Computed values

PBEsol ΔSCF on HSE06 geometries predicts that a Si atom (bonded to 3 Si at 2.35 to 2.40 Å; 2.2 Å from the defect's centre; 4.6 Å into the Si from the interface) at a Si vacancy (charge -1; spin moment 1 μB; 4.8 Å into the Si from the interface) in a stack of SiO2 on Si(110) (remark: atoms' shifts narrowly missed their lab check; one small model of the interface; the frozen core made Si's shifts 12% too large in test molecules) has an initial-state component of the Si 2p binding-energy shift, referenced to the average peak position inside the pristine silicon of -0.35 eV.